DFT results

SeI (space group Aea2, orthorhombic) by PET-OMAD-S+D3(BJ) (machine-learned potential) (remark: doubtful: it relaxed to a cell whose proportions differ from the given one's by over 8%) => volume 28.8 A^3/atom
Pb2HfZrO6 (space group I4mm, tetragonal) by MACE-MPA-0 (machine-learned potential) => volume 14.9 A^3/atom
HfZr2TiO8 (space group Amm2, orthorhombic) by MACE-MPA-0+D3(BJ) (machine-learned potential) => volume 11.1 A^3/atom
Au2CuSn3 (space group P-3m1), +1.5% uniaxial strain along [0001] by PET-OMat-S (machine-learned potential) => volume 22.5 A^3/atom
TiVCl6 (space group P-31m, trigonal) by PBE+D3(BJ) => volume 23.5 A^3/atom
LaYAl2O6 (space group R32), -0.8% biaxial strain in the (0001) plane by PBEsol => volume 10.4 A^3/atom
La2MoN2O2 (space group P-6m2), at 2.5 GPa by PBE => volume 15.1 A^3/atom
ZnTeO4 (space group F-43m, cubic) by PBE => volume 27.9 A^3/atom